First-principles data

amorphous In-Zn oxide (In:Zn = 1:3), Zn atom (bonded to 4 O; 2.41 Å from the defect) at an O vacancy holding one H (charge -1; as H on metal; the missing O was bonded to 4 Zn; nearest metals Zn at 1.3 Å, Zn at 1.7 Å, Zn at 1.7 Å, Zn at 2.8 Å and In at 3.3 Å); DFT (r2SCAN) (remark: such values missed their lab check; a learned potential made the glass; it may ionize in a larger cell; metals trap two of the electrons, and in HSE06 such forms are almost never as stable as charge +1; includes a lasting rearrangement of the glass); ⁶⁷Zn C_Q 31.0 MHz; EFG tensor asymmetry 0.27
fluorinated monoclinic HfO2(-111), with 18.3 F per nm², reaction Hf* + 4 F* + 2 Hacac(g) → Hf vacancy + HfF2(acac)2(g) + 2 HF(g) at a top Hf atom (originally bonded to already come out onto the surface, 6.3 Å from its site, and has 6 F), in a rebuilt form of the surface, 1.31 nm² cell; ωB97M-V//r2SCAN+rVV10 (remark: r2SCAN+rVV10 missed its lab check on which materials etch; the surface has many rebuilt forms, and lower ones may exist; the surface is metastable, as it has a lower form); net reaction energy per atom removed 2.19 eV
fcc Cu(100) with a thin Ta capping layer prepared by melt-quenching, 26×10¹⁴ atoms/cm² in the layer, 2-sample average, 102 Å² lateral cell; PBEsol + Boltzmann transport (remark: the same calculation in r2SCAN missed its lab check; a learned potential made the layer; so thin a layer can crystallize, which makes the result depend on the cell); 1 − p, with p the Fuchs specularity parameter (0 for specular reflection) 0.983; surface-scattering contribution to the resistivity–thickness product per surface, thick-film limit 11.27 μΩ cm nm
wurtzite zinc monoxide [P6_3mc], hafnium replacing zinc, each chemical potential set to the energy per atom of the pure element; r2SCAN with HSE06 band edges (remark: not checked against measurements); formation energy ΔE_f with the Fermi level at the center of the bandgap -5.59 eV; lowest-formation-energy charge state at midgap 2 e
TiCl4 adsorbed on H-terminated Ge(110), with one H on each top Ge atom, molecular adsorption, coverage 0.74 nm⁻²; rev-vdW-DF2//r2SCAN+rVV10 (remark: not checked against measurements); adsorption energy (negative if bound) -0.32 eV
formation of BBr2SiBrCl2 from BBr3 and SiCl2 via gas-phase insertion; transition-state theory with Eckart tunneling on PW6B95-D3(BJ)//ωB97X-D3(BJ) (remark: the same calculation in ωB97M-V missed its lab check on rates; overstated, as the saddle lies below the reactants; may be far slower at low pressure); log₁₀ of the second-order rate constant (cm³ molecule⁻¹ s⁻¹) in the infinite-pressure limit at 100 °C -13.5; log₁₀ of the second-order rate constant (cm³ molecule⁻¹ s⁻¹) in the infinite-pressure limit at 200 °C -13.7; log₁₀ of the second-order rate constant (cm³ molecule⁻¹ s⁻¹) in the infinite-pressure limit at 300 °C -13.8; log₁₀ of the second-order rate constant (cm³ molecule⁻¹ s⁻¹) in the infinite-pressure limit at 400 °C -13.9
4H-carborundum, interstitial hydrogen adjacent to scandium replacing silicon, 4H polytype, charge -2, Cs symmetry, local vibrational mode: the 2nd highest of 3; RPBE at r2SCAN's lattice; harmonic mode frequency ω (96-site supercell, Brillouin zone sampled at one point) 1303 cm⁻¹
alpha-Ga2O3 [R-3c], Zr on Ga's site; r2SCAN with HSE06 band edges + a hydrogenic model with r2SCAN's band mass (remark: less sure for a partly filled d or f shell; the host's gap may be too narrow; this method missed its lab check); transition level ε(+/0) measured from the VBM 4.62 eV; transition level ε(+/0) measured down from the CBM 0.02 eV
NiSi [Pnma], (201) surface, outer planes as cut: Si/Ni/Si/Ni at depths of 0.0/0.4/0.5/0.6 Å, axes: 5.2 × 3.4 × 5.6 Å; RPBE//rev-vdW-DF2 (remark: not checked against measurements); E_surf 1.91 J/m^2
gaseous TeH(OSiMe3), name: hydrido(trimethylsiloxo)tellurium; binary-encounter-Bethe (BEB) theory on Hartree-Fock orbitals with an ωB97M-V threshold (remark: not checked against measurements); Maxwellian-averaged ionization rate coefficient at an electron temperature of 2 eV 6.8e-16 m³/s; Maxwellian-averaged ionization rate coefficient at an electron temperature of 3 eV 4.6e-15 m³/s; Maxwellian-averaged ionization rate coefficient at an electron temperature of 5 eV 2.7e-14 m³/s; Maxwellian-averaged ionization rate coefficient at an electron temperature of 10 eV 1.3e-13 m³/s
Ti2InC MAX phase, (0001)-oriented single crystal, current in the (0001) plane at 90° to [11-20], completely diffuse boundary scattering at the surfaces; r2SCAN + a Boltzmann size-effect model (remark: not checked against measurements; its bulk resistivity comes from a calculation that missed its lab check); electrical resistivity at T = 295 K for a square cross-section interconnect line with 5 nm width 22.9 uOhm cm; electrical resistivity at T = 295 K for a square cross-section interconnect line with 10 nm width 16.2 uOhm cm; electrical resistivity at T = 295 K for a square cross-section interconnect line with 20 nm width 12.6 uOhm cm
Cd-doped GaAs (F-43m, 8.1×10²⁰ cm⁻³, 3.7% of Ga sites substituted), periodically repeated neutral dopants, lattice constants fixed at the undoped r2SCAN values, no SOC; DFT (r2SCAN) (remark: not checked against measurements); band velocity at the Fermi surface normalized to the undoped band's (corrected for the dopant array's band folding) 0.97; spectral weight of the band crossing E_F after unfolding 84 %; site-projected band weight on Cd (Fermi surface) 5.2 %; projected weight of the undoped band on the atom to be replaced, at the Fermi surface 1.0 %